Calculated properties

r²SCAN+rVV10 gives NiSi(010) (Pnma, b < a and b < c) with 14.2 S atoms per nm² adsorbed on the clean surface (1.13 nm² surface cell) (remark: a rebuilt layer, which a real surface needn't reach; from a provisional projection; the starting surface has a lower form) a mean ICOHP of the intact back bonds to Ni, Si before the modification (surface Si bonded to 1 S of the added atoms) of -2.22 eV and a mean ICOHP of the intact back bonds to Ni, Si after the modification (surface Si bonded to 1 S of the added atoms) of -2.31 eV.